| Crystal | Space group | System | Theory | Result |
|---|---|---|---|---|
| monoclinic Ga<sub>2</sub>O<sub>3</sub> | - | Ir substituting for Ga, charge +2, spin 1, on the Ga site with 6 O at a mean 2.00 Å, about Cs symmetry, nucleus: Ir with 6 O at 1.91 to 2.01 Å, part of the defect and with the most spin | DD-PBE0 on HSE06 geometries | spin density integrated over the atom's Voronoi cell 1.217 electrons |
| cubic AlSb | F-43m | substitutional Cd on the Al site at the Al-core 30° Shockley partial, Burgers vector 1/6⟨112⟩, line along ⟨110⟩, glide plane (111), core structure: glide set, with its core atoms paired along the line, one defect per 17.5 Å of line | r²SCAN | shortest interatomic distance from Cd in the bulk crystal (charge state -1) 2.77 angstrom; Löwdin charge of Cd in the bulk, charge state -1 1.20 e |